Computed values

Q: What does r2SCAN+rVV10 give for monoclinic C8H18P2O4 (C2/m, no. 12) (remark: doubtful: the cell isn't fully relaxed)?
A: The mean electron mass is 2.56 m_e.

Task: estimate the HSE06 result for hexagonal CoHf6Se2 (P-62m, no. 189) (+2.4% uniaxial strain along [1-100], other dimensions held).
Answer: density of states within about 0.2 eV of the Fermi level 0.407 states/eV per atom, energy relative to the unstrained cell 6.904 meV/atom and uniaxial stress, positive in tension 4.897 GPa

Q: What does rev-vdW-DF2 give for ScBr2I (C2/m)?
A: The lowest optical phonon at the zone centre (negative if imaginary) is 41.75 cm⁻¹.

Q: What does HISS give for CS2 (Pbcn) (at 1.5 GPa)?
A: The calculated band gap is 3.78 eV.

Task: estimate the LAK result for monoclinic Al3As6BGa2 (Cm, no. 8) (+2.4% biaxial strain in the (010) plane, other dimensions held).
Answer: mean electron mass 0.18 m_e

Task: estimate the mBEEF result for rhombohedral H6ITl (R-3m, no. 166).
Answer: volume 12.8 Å³/atom

Q: What does HSE06+D3(BJ) give for 6R-tantalum diselenide?
A: The density of states within about 0.2 eV of the Fermi level is 0.482 states/eV per atom.

Q: What does r²SCAN give for trigonal CrMo2N5W2 (P3m1, no. 156) (P3m1 order with 4% unlike pairs)?
A: The volume is 9.8 Å³/atom.